We ran SevenNet-l3i5 (machine-learned potential) on WCo2 intermetallic [Fd-3m, cubic] and found that its volume is 12 A^3/atom.